{"formula": "Pd6AuCu2Sn3", "sg": "Pmmm, orthorhombic", "case": "Ga on the Cu site, 25% Ga substitution", "xc": "DFT-r2SCAN", "electronic DOS in a window of about ±0.4 eV centered on the Fermi energy [states/eV per atom]": 0.402}
{"formula": "Ru9Ir7", "sg": "P3m1", "case": "Pd substituting for Ru (site 7 of 9), 11.1% Pd", "xc": "DFT-HSE06", "electronic DOS in a window of about ±0.4 eV centered on the Fermi energy [states/eV per atom]": 0.739}
{"formula": "BaPt4In6", "sg": "P-6m2", "case": "Al substituting for In (12-fold site), 1 in 18", "xc": "optB88-vdW", "electronic DOS in a window of about ±0.4 eV centered on the Fermi energy [states/eV per atom]": 0.359}
{"formula": "Ba2Sr2Cu", "sg": "P4/mmm, tetragonal", "case": "neutral Ba-site vacancy (12-fold site), 30-atom supercell", "xc": "DFT-PBEsol", "electronic DOS in a window of about ±0.4 eV centered on the Fermi energy [states/eV per atom]": 1.096}
{"formula": "Mn6FePt", "sg": "P4/mmm, tetragonal", "case": "Cr on the Mn site (next to 2 Fe, 8 Mn and 2 Pt), 1/24 substitution", "xc": "DFT-PBEsol", "remark": "doubtful: the cells may be in different spin or electronic states, so their differences needn't come from the stated change", "electronic DOS in a window of about ±0.4 eV centered on the Fermi energy [states/eV per atom]": 1.020, "spin polarization P close to the Fermi level [%]": -1.94, "total spin magnetic moment of the cell [μ_B]": 7.41, "maximum spin magnetic moment on a single atom [μ_B]": 2.199}
{"formula": "Sr2Fe3O3S2", "sg": "Pbam, orthorhombic", "case": "Bi on the S site, 1/8 substitution", "xc": "r2SCAN+rVV10", "electronic DOS in a window of about ±0.4 eV centered on the Fermi energy [states/eV per atom]": 0.228, "spin polarization P close to the Fermi level [%]": -58.23, "total spin magnetic moment of the cell [μ_B]": 47, "maximum spin magnetic moment on a single atom [μ_B]": 3.514}
{"formula": "TiIr2Cu", "sg": "P4/mmm", "case": "neutral Ti vacancy, 32-atom cell", "xc": "DFT-r2SCAN", "electronic DOS in a window of about ±0.4 eV centered on the Fermi energy [states/eV per atom]": 0.819}
{"formula": "Co2NiAl3", "sg": "P4/mmm, tetragonal", "xc": "SCAN", "electronic DOS in a window of about ±0.4 eV centered on the Fermi energy [states/eV per atom]": 0.514}
{"formula": "TiTa2Nb5C4", "sg": "P3m1, trigonal", "case": "Mn on the Ti site, 1/4 substitution", "xc": "DFT-PBEsol", "electronic DOS in a window of about ±0.4 eV centered on the Fermi energy [states/eV per atom]": 0.533, "spin polarization P close to the Fermi level [%]": 0.74, "total spin magnetic moment of the cell [μ_B]": 1.153, "maximum spin magnetic moment on a single atom [μ_B]": 1.397}
{"formula": "Hf2SnSb3", "sg": "P-4m2, tetragonal", "case": "neutral C interstitial, 24-atom supercell", "xc": "DFT-r2SCAN", "electronic DOS in a window of about ±0.4 eV centered on the Fermi energy [states/eV per atom]": 0.290}
{"formula": "Ba2Au3Ga4Ge", "sg": "C222, orthorhombic", "case": "Cd on the Ga site (site 2 of 3), 1/12 substitution", "xc": "DFT-HSE06", "electronic DOS in a window of about ±0.4 eV centered on the Fermi energy [states/eV per atom]": 0.421}
{"formula": "Sr2Pt4Si3", "sg": "C2", "case": "neutral Pt vacancy (4-fold site), 36-atom cell", "xc": "DFT-r2SCAN", "remark": "doubtful: the cells may differ in a second way, such as a distortion that only some of them made, so their differences needn't come from the stated change", "electronic DOS in a window of about ±0.4 eV centered on the Fermi energy [states/eV per atom]": 0.439}
{"formula": "La2Ag3CuSn4", "sg": "P-4m2, tetragonal", "xc": "DFT-PBEsol", "electronic DOS in a window of about ±0.4 eV centered on the Fermi energy [states/eV per atom]": 0.390}
{"formula": "V5BGe3", "sg": "P6_3/mcm, hexagonal", "case": "Pb on the Ge site, 16.7% Pb substitution", "xc": "r2SCAN+SOC", "electronic DOS in a window of about ±0.4 eV centered on the Fermi energy [states/eV per atom]": 0.731}
{"formula": "TaIr", "sg": "Pmma, orthorhombic", "case": "W on the Ir site (site 1 of 2), 1/12 substitution", "xc": "MS-PBEl", "electronic DOS in a window of about ±0.4 eV centered on the Fermi energy [states/eV per atom]": 0.756}
{"formula": "Ag2ZnGeTe4", "sg": "I-42m, tetragonal", "case": "neutral Zn-site vacancy, 32-atom supercell", "xc": "TASK", "electronic DOS in a window of about ±0.4 eV centered on the Fermi energy [states/eV per atom]": 0.364}
{"formula": "Ba2MgAu4Zn3", "sg": "P-4m2, tetragonal", "case": "neutral Ba-site vacancy, 30-atom supercell", "xc": "DFT-r2SCAN", "electronic DOS in a window of about ±0.4 eV centered on the Fermi energy [states/eV per atom]": 0.447}
{"formula": "HfPdNiAl", "sg": "P-3m1", "case": "neutral Al interstitial, 32-atom cell", "xc": "MGGAC", "electronic DOS in a window of about ±0.4 eV centered on the Fermi energy [states/eV per atom]": 0.479}
{"formula": "MoAlN2", "sg": "P3m1, trigonal", "case": "C on the N site (next to 3 Al and 1 Mo), 25% C substitution", "xc": "MS-B86bl", "electronic DOS in a window of about ±0.4 eV centered on the Fermi energy [states/eV per atom]": 0.431}
{"formula": "cubic perovskite BaNbO3", "case": "Cl on the O site, 1/24 substitution", "xc": "DFT-r2SCAN", "remark": "doubtful", "electronic DOS in a window of about ±0.4 eV centered on the Fermi energy [states/eV per atom]": 0.291}
{"formula": "BaSrPtGe", "sg": "R3m, rhombohedral", "case": "Al on the Ge site, 1/7 substitution", "xc": "DFT-HSE06", "electronic DOS in a window of about ±0.4 eV centered on the Fermi energy [states/eV per atom]": 0.588}
{"formula": "Hf2Ti2VSe10", "case": "nanosheet", "xc": "DFT-PBEsol", "electronic DOS in a window of about ±0.4 eV centered on the Fermi energy [states/eV per atom]": 0.358, "spin polarization P close to the Fermi level [%]": 34.48, "maximum spin magnetic moment on a single atom [μ_B]": 1.026}
{"formula": "MgPt6Pd", "sg": "Fm-3m, cubic", "xc": "DFT-PBEsol", "electronic DOS in a window of about ±0.4 eV centered on the Fermi energy [states/eV per atom]": 0.974}
{"formula": "Hf3ZrZn2In5", "sg": "Pm, monoclinic", "xc": "rVV10", "electronic DOS in a window of about ±0.4 eV centered on the Fermi energy [states/eV per atom]": 0.452}